Calculated properties

the study of a defect in HSE06 (with r²SCAN's lattice and size correction) predicts that a substitutional Br impurity at the O site in corundum-type Mg4Ta2O9 has a Br donor level below the conduction band minimum (HSE06) of 1.01 eV, a HSE06 acceptor ionisation energy of the defect, measured from the top of the valence band of 5.31 eV and a HSE06 trap depth of the deepest defect level, relative to the nearest band edge of 1.01 eV. a hydrogen-like model (on r²SCAN's band mass) predicts that Br on S's site in 15R-ZnS (space group R3m) (remark: a hydrogen-like estimate) has a Br donor level below the conduction band minimum (HSE06) of 0.04 eV and a HSE06 trap depth of the deepest defect level, relative to the nearest band edge of 0.04 eV. the study of a defect in HSE06 (with r²SCAN's lattice and size correction) predicts that a substitutional Br impurity at the S site in beryllium sulphide (space group R3m) has a Br donor level below the conduction band minimum (HSE06) of 0.71 eV, a HSE06 acceptor ionisation energy of the defect, measured from the top of the valence band of 4.02 eV and a HSE06 trap depth of the deepest defect level, relative to the nearest band edge of 0.71 eV.